Crystal & Case & Method & Remark & A_iso(⁸⁹Y) [MHz] & A_dip(⁸⁹Y) (A∥ = A_iso + 2A_dip) [MHz] \\
\hline
C-type yttrium oxide & Y vacancy defect, charge -2, spin 1/2, on the Y site with 6 O at a mean 2.28 Å, about C1 symmetry, nucleus: Y with 6 O at 2.20 to 2.37 Å, 2.29 Å from the atom with the most spin & r2SCAN on HSE06 geometries & this charge is never the stable one; the isotropic part lacks core polarization & 7.75 & -0.17 \\